First-principles data

compound  system  theory  remark  energy of the substitutional H above the most stable state of H there [eV]  energy of the interstitial H above the most stable state of H there [eV]
H diffusion along the coincidence interface of Ir(111) with Ta-terminated WC-type TaN(0001)  matched at 16:13 surface cells, rotated by 13.9°, TaN strained by 2.7% and 2.7%  PBEsol  the same calculation in r2SCAN missed its lab check; an idealized interface  1.51  0.00